Simulation summary

a 5-atom Al cluster on α-cristobalite SiO2(101) with 4.9 single silanols per nm² by r2SCAN+rVV10 (remark: this method missed its lab check; reactions weren't searched for, so a lower one may exist) → energy of the surface-bond-breaking configuration relative to the lowest-energy intact configuration -0.31 eV
a 6-layer stack of MoSe2 in AbA BcB AbA BcB AbA BcB stacking, sites lettered from the bottom, anions in capitals by rev-vdW-DF2 with spin-orbit coupling (remark: not checked against measurements) → layer 5 character of the conduction-band minimum (bottom layer = 1) 20 %, layer 6 character of the conduction-band minimum (bottom layer = 1) 6 %
InGaZnO4 (amorphous, low density, 4.75 g/cm³), Ga atom (bonded to 4 O; 3.57 Å from the defect) at interstitial H (charge -1; as H on metal; nearest metals Ga at 1.6 Å, In at 2.6 Å, Zn at 2.7 Å, In at 3.4 Å and Ga at 3.6 Å) by HSE06 on r2SCAN geometries (remark: such values missed their lab check; a learned potential made the glass; usually not the lowest form at this charge; the sign means little, as η is near 1) → ⁷¹Ga quadrupolar coupling constant C_Q -13.6 MHz
clean (100) surface of TiN, tricarbonyl(2,3-dimethylbutadiene)ruthenium adsorbed on a full inhibitor layer of butanal (bound by butanal → C4H7O* + ½ H2; 5.6 per nm²), less one molecule per cell,, 1.78 nm² periodic slab model by transition-state theory on optB88-vdW//r2SCAN+rVV10 (remark: not checked against measurements; its electronic state is in doubt; with estimated vibrations) → base-10 logarithm of the rate constant for desorption of the intact molecule in s⁻¹ at 150 °C 10.2, base-10 logarithm of the rate constant for desorption of the intact molecule in s⁻¹ at 250 °C 11.8, base-10 logarithm of the rate constant for desorption of the intact molecule in s⁻¹ at 350 °C 12.8
amorphous hydrogenated silicon nitride (SiN:H) with 20 atomic percent hydrogen (simulation cell Si44N62H26), reaction Si-H + H2S → Si-SH + H2 of one molecule with one Si-H bond, one representative bond, length 1.48 Å, reacting Si center with 1 H and 3 N neighbors, departing H with 1 Si by rev-vdW-DF2 on r2SCAN+rVV10 geometries (remark: barely checked against measurements; the glass is a bond-switching model; probably about 0.2 eV too low, to judge by coupled cluster on molecules) → barrier height ΔE‡ relative to the infinitely separated molecule and glass 1.90 eV, activation barrier ΔE‡ referenced to the molecule's most stable precursor state at the bond 1.31 eV
the gas-phase dissociative electron attachment e⁻ + Ta(O)Me2 → TaMe2 + O⁻ by ωB97M-V//ωB97X-D3(BJ) (remark: not checked against measurements) → thermodynamic threshold energy at 0 K 6.66 eV
clean Si(001)-2×1, strained by +3.0% in its plane, reaction Sb (adatom) + Si (top layer) → Sb (top layer) + Si (adatom) (incorporation of an adatom), computational cell spanning 2.51 nm^2 by HSE06-D3(BJ)//r2SCAN+rVV10 (remark: a bare dimer is flat rather than buckled in some state; its k-points omit Γ, so the gap may be too wide; on this stretched face a flat dimer may be lower) → calculated gap of the thin slab with its surface states (with Sb as an adatom) 0.61 eV, highest occupied level of the slab (with Sb as an adatom, relative to vacuum) -5.10 eV, lowest unoccupied level of the slab (with Sb as an adatom, relative to vacuum) -4.49 eV, calculated gap of the thin slab with its surface states (with Sb in the top layer, and the Si atom that it displaced as an adatom nearby) 0.69 eV, highest occupied level of the slab (with Sb in the top layer, and the Si atom that it displaced as an adatom nearby, relative to vacuum) -5.13 eV, lowest unoccupied level of the slab (with Sb in the top layer, and the Si atom that it displaced as an adatom nearby, relative to vacuum) -4.44 eV
bare TiSi2 (C54) (001), reaction Ru(tmm)(CO)3 → Ru(tmm)(CO)2* + CO* (Ru(tmm)(CO)3 = tricarbonyl(trimethylenemethane)ruthenium) at a full inhibitor layer of trimethoxy(propyl)silane (bound by Si(nPr)(OMe)3 → SiC5H13O2* + CH3O*; 1.3 per nm²), A = 1.57 nm², P = 10 Pa by transition-state theory on optB88-vdW//r2SCAN+rVV10 (remark: not checked against measurements; from a constrained structure, not a true saddle; the inhibitors move aside, over an unknown barrier; the product can fall back, so it assumes a further step that takes 1 s; the slab has a lower form; the top may be a constrained point on the way into the layer; with estimated vibrations) → log10 of the net turnover frequency in s⁻¹ at 150 °C, neglecting competing reactions -0.9, log10 of the net turnover frequency in s⁻¹ at 250 °C, neglecting competing reactions -3.7, log10 of the net turnover frequency in s⁻¹ at 350 °C, neglecting competing reactions -5.5